Simulation summary

According to DFT-PBEsol, Co₆Ge₂Si in P6̄2m has a DOS within ~0.4 eV of E_F of 1.261 states/eV per atom, a spin polarization around the Fermi energy of -50.46 % and a largest on-site spin moment of 0.938 μB.